At the transition-state theory on r²SCAN+rVV10 level, the reaction MoCl5 → MoCl4* + Cl* at a full inhibitor layer of pyridine (bound by pyridine → pyridine*; 2.5 per nm²) on clean Ru(0001) surface (in-plane cell area 1.57 nm², pressure of the gas 10 Pa) (remark: not checked against measurements; includes a rearrangement of the surface; the inhibitors move aside, over an unknown barrier; with estimated vibrations) shows a log₁₀ of the net reaction rate per surface site (s⁻¹) at 250 °C, side reactions ignored of 4.1, a log₁₀ of the net reaction rate per surface site (s⁻¹) at 400 °C, side reactions ignored of 4.1 and a log₁₀ of the net reaction rate per surface site (s⁻¹) at 550 °C, side reactions ignored of 4.0. According to r²SCAN on HSE06 geometries, Pt$_{\mathrm{Si}}$ in diamond cubic elemental silicon (charge -1, spin 1/2, about C1 symmetry, nucleus: Si with 1 Pt at 2.32 Å and 3 Si at 2.34 to 2.40 Å, 2.32 Å from the atom with the most spin) (remark: not the lowest state that a search found; the ground state is unsure; rough, as it's sensitive to the k-mesh; the isotropic part lacks core polarization) has a ²⁹Si Fermi contact term of -64.3 MHz and an A$_{dip}$(²⁹Si) (A∥ = A$_{iso}$ + 2A_dip) of -12.0 MHz.